Simulation summary

| formula | symmetry | functional | remark | mean electron effective mass [m_e] |
|---|---|---|---|---|
| KGeO6I | No. 149 | optB86b-vdW | - | 0.62 |
| Li3CoO4 | No. 65 | HISS | not the ground state; doubtful | 1.39 |
| Ca3La3AsP2S3 | No. 8 | r2SCAN | doubtful | 0.37 |
| Hf2ZrSe4S2 | No. 8 | r2SCAN+D3(BJ) | - | 0.57 |
| ZnSiN2 | No. 122 | GAM | - | 0.34 |
| Lu2O2Te | No. 164 | r2SCAN+D3(BJ) | - | 0.36 |
| In5GaAl2O12 | No. 1 | r2SCAN | - | 0.25 |
| InGaOSe2 | No. 9 | r2SCAN | doubtful: it relaxed to a cell whose proportions differ from the given one's by over 8% | 0.24 |
| Ra2SrWO6 | No. 12 | rev-vdW-DF2 | doubtful | 0.71 |
| Bi3Sb3WO12 | No. 146 | r2SCAN+D3(BJ) | doubtful | 1.07 |
| Bi4S4I3Cl | No. 8 | rVV10 | - | 0.65 |
| ordered BeSe0.25Te0.75 | No. 115 | PBEsol | - | 0.36 |
| Cu2CdI4 | No. 121 | r2SCAN | - | 0.26 |
| KZn2AlS4 | No. 121 | PBEsol | - | 0.20 |
| RbLi2AsBr6 | R-3 | GAM | - | 0.86 |
| ZrTeS4 | No. 10 | r2SCAN+D3(BJ) | doubtful | 0.29 |
| Cs2PdF3Cl | No. 38 | r2SCAN | doubtful | 2.49 |
| HfTa2WO10 | No. 99 | PBEsol+U | - | 0.91 |
| Cd2Zn2SeTe3 | No. 115 | r2SCAN | - | 0.10 |
| CsSnSb | No. 160 | mBEEF | - | 0.13 |
| HgCd6SeTe6 | No. 160 | HSE06 | - | 0.09 |
| Al4P2AsSb | R3m | LDA | doubtful: the gap is so narrow that the bands may be inverted | 0.33 |
| Cu2MgSiSeTe3 | No. 8 | r2SCAN | doubtful | 0.35 |
| Cu2Ga2S3Se | No. 8 | r2SCAN+rVV10 | - | 0.10 |
| GaSc2Al3N6 | No. 156 | PBEsol | - | 0.46 |
| KNaAsH | P3m1 | r2SCAN | - | 0.25 |
| GaPOSeS2 | No. 1 | PBEsol | - | 0.85 |
| BaPbSn2F8 | No. 44 | r2SCAN | - | 1.21 |
| Cs2ZrBr5I | No. 107 | HLE17 | doubtful | 2.58 |
| KLaTi2O6 | No. 12 | PBEsol | doubtful | 1.70 |
| Rb3K2AgO2Te | P-4m2 | AM05 | - | 0.50 |
| Zn3Sn2SiP6 | C2 | vdW-DF-C09 | - | 0.18 |